{"compound": "Mg6Pd2Au", "space_group": "P-3m1", "method": "r²SCAN", "field gradient Vzz (Pd) [×10²¹ V/m²]": -1.46, "field gradient's asymmetry (Pd)": 0.00, "quadrupole coupling size (Pd) [MHz]": 23.4, "highest NQR line (Pd) [MHz]": 7.01}
{"compound": "RbAl(SeO3)(SeO4)", "space_group": "R-3m", "method": "r²SCAN", "electron effective mass [electron masses]": 0.66}
{"compound": "Pt3Zn", "space_group": "I4/mmm", "method": "r²SCAN", "colour CIELAB (L*)": 87, "colour CIELAB (a*)": -2, "colour CIELAB (b*)": 5, "colour CIELAB (C*)": 5}
{"compound": "AgCrTeO6", "space_group": "Cc", "method": "r²SCAN shifted to the HSE06 gap", "refractive index at 589 nm (at 14° from a)": 4.13, "refractive index at 589 nm (along b)": 3.04, "refractive index at 589 nm (at 18° from c)": 4.98}
{"compound": "Y2Au6Zn", "space_group": "P-3m1", "method": "r²SCAN", "interband ε2 (0.5 eV)": 84, "interband ε2 (0.75 eV)": 72, "interband ε2 (1 eV)": 44, "interband ε2 (1.25 eV)": 31, "interband ε2 (1.5 eV)": 24, "interband ε2 (2 eV)": 13}
{"compound": "TlUF5", "space_group": "P2_1/c", "method": "r²SCAN+U", "electrons per atom (filled shells, U 5f)": 2.6, "band centre from the valence band top (filled shells, U 5f) [eV]": -1.10, "electrons per atom (filled shells, F 2p)": 5.5, "band centre from the valence band top (filled shells, F 2p) [eV]": -4.65}
{"compound": "La3Pd2Si3", "space_group": "Cmcm", "method": "r²SCAN", "formation energy [eV per atom]": -0.94}
{"compound": "BaPa2Se5", "space_group": "I4/mcm", "method": "r²SCAN+rVV10", "sizes of spin moments (with spin-orbit coupling, Pa) [μB]": 0.75, "net spin moment (with spin-orbit coupling) [μB per formula unit]": 1.85}